First-principles data

NiInPuO6 [P-31c] by r2SCAN+U -> net spin moment 0.00 μ_B/atom